r2SCAN on r2SCAN+rVV10 geometries predicts that a surface Ga atom (bonded to 3 N, and to F of the adsorbate; 0.1 Å below the adsorbate-free surface's top heavy atom; Ga-N 1.89 to 1.99 Å, Ga-adsorbate F 1.92 Å) beside intact adsorbed WF6 on clean GaN(10-10) surface (coverage 1.01 per nm²) (remark: partly dissociated, with a bond stretched by over 18%) has an initial-state Bader charge of Ga (no core hole) of 1.73 e and a Bader charge on Ga in the core-hole state, including the charge of the hole of 2.04 e.